otherwise H-covered Si(110), band of the bend of GeH bonded to Si (one mode per cell) at the reacting site after the step GeH3* → GeH* + H2(g) (at two bonded surface atoms (Si-GeH3 and Si-H)), 1.3 nm² cell
functional: r2SCAN+rVV10
remark: the product may have lower forms
harmonic wavenumber: 542 cm-1
harmonic wavenumber with D in place of H: 414 cm-1

alpha-quartz SiO2, C substitutional on Si adjacent to a Mg substitutional on Si (C_Si–Mg_Si), charge -2, C1 symmetry, local vibrational mode: the highest of 4, mainly a stretch of O-C
functional: PBEsol at r2SCAN's lattice
remark: its lab check passed, but had no case like this
harmonic wavenumber: 1381 cm-1